Calculated properties

Ba1 Br1 S1 Tl1 (#160) / r²SCAN+rVV10 / hole mass (in the ab plane) 1.5 m_e / hole mass (along c) 0.89 m_e
Gd1 Mo16 O44 (#1) / r²SCAN+U / hole mass (along [101]) 0.73 m_e
La2 Li1 Np1 S6 (#14) / r2SCAN meta-GGA / hole mass (at 6° from the normal to the ab plane) 12 m_e / hole mass (along b) 16 m_e / hole mass (at 6° from a) 32 m_e
Al1 Cu1 Ga4 Te8 (#111) / r²SCAN+rVV10 / hole mass (in the ab plane) 0.52 m_e / hole mass (along c) 2.0 m_e
Au2 Ca1 F12 (#115) / r²SCAN+rVV10 / hole mass (in the ab plane) 5.5 m_e / hole mass (along c) 3.3 m_e
Na1 O5 Ti1 V1 (#15) / r2SCAN meta-GGA / hole mass (at 13° from c) 1.3 m_e / hole mass (along b) 5.3 m_e / hole mass (at 13° from the normal to the bc plane) 12 m_e
Ba1 Se3 Zr1 (#62) / r²SCAN+rVV10 / hole mass (along a) 0.36 m_e / hole mass (along b) 0.63 m_e / hole mass (along c) 1.7 m_e
C8H10O5 (#4) / r²SCAN+rVV10 / hole mass (along b) 9.2 m_e / hole mass (at 10° from a) 9.5 m_e / hole mass (at 10° from the normal to the ab plane) 18 m_e
I4 O1 Rb1 Ta1 (#5) / r²SCAN+rVV10 / hole mass (along b) 0.36 m_e / hole mass (at 13° from [101]) 3.4 m_e / hole mass (at 18° from [10−1]) 13 m_e
As1 Cl6 Cs1 (#15) / r²SCAN+rVV10 / hole mass (at 17° from [101]) 2.1 m_e / hole mass (at 18° from [10−1]) 5.8 m_e / hole mass (along b) 9.5 m_e
Cs1 F5 Sn1 (#123) / r2SCAN meta-GGA / hole mass (in the ab plane) 4.3 m_e
Bi2 Mg1 O5 (#61) / r2SCAN meta-GGA / hole mass (along a) 5.6 m_e / hole mass (along c) 6.2 m_e / hole mass (along b) 11 m_e
Cr1 Cu1 P2 Se6 (#5) / r²SCAN+rVV10 / hole mass (at 6° from [101]) 0.89 m_e / hole mass (along b) 0.99 m_e / hole mass (at 13° from [10−1]) 2.7 m_e
Ba1 Bi2 O4 (#166) / r²SCAN+rVV10 / hole mass (in the ab plane) 0.97 m_e
Br1 Cl3 Pu1 (#63) / r²SCAN+rVV10 / hole mass (along b) 1.4 m_e / hole mass (along a) 13 m_e / hole mass (along c) 20 m_e
C10H8CaCuO11 (#15) / r²SCAN+rVV10 / hole mass (at 16° from a) 3.7 m_e / hole mass (at 16° from the normal to the ab plane) 25 m_e
ErW(CN)8·4H2O (#129) / r²SCAN+rVV10 / hole mass (in the ab plane) 17 m_e / hole mass (along c) 22 m_e
La1 O12 Y7 (#15) / r2SCAN meta-GGA / hole mass (along c) 2.9 m_e / hole mass (along b) 5.3 m_e / hole mass (normal to the bc plane) 6.1 m_e
C8H6AgN3O2 (#14) / r²SCAN+rVV10 / hole mass (along b) 4.5 m_e / hole mass (along c) 22 m_e
Cl6 Hg1 Pd1 (#163) / r²SCAN+rVV10 / hole mass (in the ab plane) 2.3 m_e / hole mass (along c) 1.9 m_e
Na3 S6 Sm1 Y2 (#12) / r2SCAN meta-GGA / hole mass (along b) 1.1 m_e / hole mass (along a) 1.1 m_e / hole mass (normal to the ab plane) 1.6 m_e
F7 Np2 Rb1 (#65) / r2SCAN meta-GGA / hole mass (along c) 22 m_e
Cu1 I1 In2 Se3 (#8) / r²SCAN+rVV10 / hole mass (along b) 0.34 m_e / hole mass (at 4° from c) 1.6 m_e / hole mass (at 4° from the normal to the bc plane) 27 m_e
Cs3 O8 Rb1 Te2 (#164) / r2SCAN meta-GGA / hole mass (in the ab plane) 22 m_e / hole mass (along c) 11 m_e
Ga2 Hg1 I2 (#166) / r²SCAN+rVV10 / hole mass (in the ab plane) 0.67 m_e / hole mass (along c) 0.72 m_e
La2 O2 Se1 (#194) / r2SCAN meta-GGA / hole mass (in the ab plane) 1.1 m_e / hole mass (along c) 3.5 m_e
CaBr4 (P-1) / r²SCAN+rVV10 / hole mass (at 10° from [1−10]) 0.81 m_e / hole mass (at 22° from [11−1]) 1.7 m_e / hole mass (at 17° from [101]) 9.2 m_e
O12 Ti1 V7 (#1) / r²SCAN+U / hole mass (along b) 0.96 m_e
In2 O7 Rb2 Sc2 (#162) / r2SCAN meta-GGA / hole mass (in the ab plane) 2.6 m_e / hole mass (along c) 2.5 m_e
Ag1 S3 Sc1 Sn1 (#63) / r2SCAN meta-GGA / hole mass (along b) 0.33 m_e / hole mass (along a) 1.6 m_e / hole mass (along c) 2.4 m_e
BaGaAs (Cm) / r²SCAN+rVV10 / hole mass (along b) 0.51 m_e / hole mass (along a) 0.54 m_e / hole mass (normal to the ab plane) 1.2 m_e
As1 Hg1 Na3 (#11) / r²SCAN+rVV10 / hole mass (along b) 0.35 m_e / hole mass (at 4° from a) 0.72 m_e / hole mass (at 4° from the normal to the ab plane) 1.6 m_e